First-principles data

S substituting for Rh at the Σ5 (310)[001] symmetric tilt grain boundary in RhAl with the CsCl structure, one segregated atom for every 0.84 nm² of boundary by RPBE (remark: not checked against measurements) => energy change on moving the solute from a substitutional site in bulk RhAl to the most stable segregation site -1.87 eV